Relaxed structures from a DFT study of these cases:
- solid Y(hfac)3(C4H6N2)2 (C4H6N2 has SMILES Cn1ccnc1); molecular crystal, hypothetical packing copied from the Dy analogue, an ordered model of a disordered crystal
- gaseous Y(hfac)3(C4H6N2)2 (C4H6N2 has SMILES Cn1ccnc1); hypothetical packing copied from the Dy analogue, an ordered model of a disordered crystal

They can include metastable forms, forms that only their symmetry keeps from distorting, and reference structures, such as a clean host or a free molecule. Many lattices were held, and may come from another functional.

The crystal (YC23H15N4O6F18), relaxed in rev-vdW-DF2 with the lattice free:
{"group": "C2/c", "cell": {"a": 18.431, "b": 10.628, "c": 17.797, "beta": 111.53}, "sites": [["C", "4e", 0, 0.0882, 0.75], ["C", "8f", 0.0023, 0.1521, 0.8196], ["C", "8f", 0.0072, 0.0721, 0.8937], ["C", "8f", 0.0332, 0.3569, 0.1116], ["C", "8f", 0.0686, 0.3481, 0.0562], ["C", "8f", 0.0809, 0.4585, 0.6044], ["C", "8f", 0.1454, 0.4985, 0.0046], ["C", "8f", 0.1534, 0.3591, 0.3282], ["C", "8f", 0.177, 0.2212, 0.352], ["C", "8f", 0.1952, 0.4242, 0.8268], ["C", "8f", 0.2128, 0.4472, 0.3376], ["C", "8f", 0.2362, 0.1693, 0.147], ["F", "8f", 0.0063, 0.0523, 0.1227], ["F", "8f", 0.0453, 0.1134, 0.574], ["F", "8f", 0.0798, 0.0831, 0.9525], ["F", "8f", 0.131, 0.1399, 0.2961], ["F", "8f", 0.1677, 0.1155, 0.1417], ["F", "8f", 0.169, 0.1941, 0.4239], ["F", "8f", 0.2271, 0.2162, 0.0723], ["F", "8f", 0.2474, 0.3045, 0.6381], ["F", "8f", 0.2495, 0.2688, 0.1983], ["H", "4e", 0, 0.014, 0.25], ["H", "8f", 0.0029, 0.2852, 0.1321], ["H", "8f", 0.075, 0.2707, 0.0196], ["H", "8f", 0.0964, 0.3595, 0.6126], ["H", "8f", 0.122, 0.4481, 0.9468], ["H", "8f", 0.1414, 0.3998, 0.4933], ["H", "8f", 0.2067, 0.4715, 0.0364], ["H", "8f", 0.2268, 0.0835, 0.6422], ["N", "8f", 0.0407, 0.4787, 0.1412], ["N", "8f", 0.0989, 0.4656, 0.0525], ["O", "8f", 0.0025, 0.2694, 0.8314], ["O", "8f", 0.0811, 0.3796, 0.3061], ["O", "8f", 0.1287, 0.3729, 0.8028], ["Y", "4e", 0, 0.4455, 0.75]]}

A free molecule (23 C, 18 F, 15 H, 4 N, 6 O and 1 Y atoms), relaxed in rev-vdW-DF2:
67
pbc="F F F"
H -2.084 -4.162 -1.298
H 1.837 2.379 3.784
H 0.4 2.885 -4.022
H 2.807 -4.883 0.34
H -3.272 1.53 4.335
H 1.428 -2.824 1.613
H -1.884 -0.466 2.975
H 2.01 -1.781 -2.427
H -1.834 3.051 0.657
H 2.752 -5.275 -2.544
H 3.205 -3.737 -3.333
H 4.31 -4.484 -2.142
H -2.878 4.366 3.811
H -4.394 3.876 2.989
H -3.078 4.651 2.059
F -1.091 -4.158 2.194
F -3.093 -3.254 2.186
F -2.65 -4.955 0.867
F -1.966 -3.98 -3.654
F -0.201 -2.736 -4.06
F -2.218 -1.879 -4.24
F 0.401 -0.815 4.739
F 2.039 0.546 5.279
F 2.463 -1.29 4.148
F 2.045 4.548 2.862
F 0.472 4.691 1.334
F 2.566 4.393 0.735
F -3.051 2.898 -2.96
F -2.056 4.279 -1.57
F -1.496 4.264 -3.695
F 3.668 1.559 -3.252
F 2.635 -0.105 -4.249
F 2.358 1.951 -4.971
O -1.262 -1.703 0.8
O -0.951 -1.081 -1.897
O 0.982 -0.318 2.017
O 1.085 2.048 0.55
O -1.098 1.714 -1.283
O 1.412 0.548 -1.87
C -1.72 -3.175 -1.028
C 1.534 1.839 2.892
C 0.313 2.254 -3.143
C 2.431 -3.936 -0.032
C -2.763 1.537 3.377
C 1.751 -2.914 0.581
C -2.076 0.564 2.695
C 2.024 -2.33 -1.49
C -2.021 2.349 1.463
C -1.668 -2.8 0.321
C -1.365 -2.266 -2.036
C 1.343 0.451 2.953
C 1.401 2.525 1.676
C -0.807 2.386 -2.312
C 1.322 1.325 -2.861
N 2.596 -3.549 -1.349
N -2.719 2.666 2.581
N 1.5 -1.914 -0.34
N -1.615 1.082 1.499
C -2.137 -3.807 1.391
C -1.454 -2.726 -3.506
C 1.572 -0.272 4.296
C 1.638 4.049 1.661
C -1.854 3.466 -2.653
C 2.5 1.197 -3.848
C 3.256 -4.309 -2.4
C -3.304 3.963 2.882
Y 0.007 0.054 -0.075

A free molecule (23 C, 18 F, 15 H, 4 N, 6 O and 1 Y atoms), relaxed in rev-vdW-DF2:
67
pbc="F F F"
H -2.18 -4.12 -1.338
H 1.912 2.387 3.749
H 0.404 2.916 -3.978
H 2.683 -4.961 0.278
H -3.154 1.511 4.415
H 1.364 -2.88 1.579
H -1.8 -0.484 3.02
H 2.013 -1.785 -2.437
H -1.847 3.021 0.684
H 2.603 -5.285 -2.635
H 3.171 -3.756 -3.363
H 4.199 -4.609 -2.174
H -3.051 4.622 2.118
H -2.782 4.347 3.863
H -4.328 3.849 3.104
F -1.229 -4.091 2.234
F -3.246 -3.233 2.064
F -2.674 -4.958 0.827
F -2.179 -3.863 -3.702
F -0.226 -2.909 -4.024
F -2.077 -1.756 -4.308
F 0.65 -0.971 4.672
F 2.104 0.57 5.252
F 2.754 -1.163 4.067
F 0.38 4.682 1.454
F 2.414 4.464 0.649
F 2.099 4.563 2.819
F -1.992 4.317 -1.567
F -1.57 4.198 -3.722
F -3.094 2.895 -2.831
F 3.684 1.65 -3.147
F 2.713 -0.011 -4.211
F 2.412 2.057 -4.891
O -1.272 -1.711 0.782
O -0.939 -1.077 -1.914
O 1.039 -0.314 1.998
O 1.059 2.064 0.54
O -1.115 1.689 -1.274
O 1.421 0.559 -1.849
C -1.78 -3.149 -1.061
C 1.588 1.848 2.864
C 0.313 2.272 -3.108
C 2.342 -3.996 -0.078
C -2.677 1.516 3.441
C 1.692 -2.962 0.548
C -2.007 0.544 2.741
C 2.002 -2.35 -1.51
C -2.006 2.321 1.499
C -1.711 -2.79 0.292
C -1.396 -2.244 -2.062
C 1.423 0.457 2.923
C 1.4 2.541 1.658
C -0.821 2.374 -2.293
C 1.336 1.358 -2.824
N 2.532 -3.591 -1.387
N -2.667 2.641 2.637
N 1.483 -1.938 -0.356
N -1.589 1.058 1.529
C -2.223 -3.786 1.353
C -1.49 -2.699 -3.534
C 1.739 -0.271 4.246
C 1.593 4.072 1.653
C -1.872 3.453 -2.625
C 2.54 1.278 -3.784
C 3.165 -4.359 -2.448
C -3.243 3.938 2.954
Y 0.013 0.042 -0.071
